First-principles data

## diamond-cubic Ge (space group Fd-3m, cubic), B interstitial, charge -1, no free-carrier scattering
PBEsol (partly with r2SCAN force constants) + T-matrix and Boltzmann transport results
remark: the same calculation in r2SCAN missed its lab check on dopants that give free carriers; rough, as its electronic state depends on the k-points; the host's gap nearly or wholly closes in this functional; sensitive to a small gap between the defect's levels
threshold defect concentration (lowering the lattice thermal conductivity at 300 K by 10%): 6.1e+18 cm⁻³
threshold defect concentration (lowering the lattice thermal conductivity at 300 K by 50%): 1.1e+20 cm⁻³

## diamond cubic Si (space group Fd-3m, cubic), Pd interstitial, neutral
r2SCAN + T-matrix and Boltzmann transport results
remark: this method missed its lab check; rough, as an atom is too loosely held to be harmonic
threshold defect concentration (lowering the lattice thermal conductivity at 300 K by 10%): 2.6e+18 cm⁻³
threshold defect concentration (lowering the lattice thermal conductivity at 300 K by 50%): 5.1e+19 cm⁻³

## rutile SnO2 (space group P42/mnm, tetragonal), substitutional As on the O site, charge +3, As relaxed off the site, like an interstitial beside a vacancy, no free-carrier scattering, averaged over directions
r2SCAN + T-matrix and Boltzmann transport results
remark: this method missed its lab check on dopants that give free carriers; the defect's scattering is probably a little low
threshold defect concentration (lowering the lattice thermal conductivity at 300 K by 10%): 5.7e+18 cm⁻³
threshold defect concentration (lowering the lattice thermal conductivity at 300 K by 50%): 7.7e+19 cm⁻³

## zincblende ZnTe, substitutional Sn on the Zn site, neutral, Sn relaxed off the site, like an interstitial beside a vacancy
HSE06 (partly with r2SCAN force constants) + T-matrix and Boltzmann transport results
remark: the same calculation in r2SCAN missed its lab check
threshold defect concentration (lowering the lattice thermal conductivity at 300 K by 10%): 5.3e+18 cm⁻³
threshold defect concentration (lowering the lattice thermal conductivity at 300 K by 50%): 7.4e+19 cm⁻³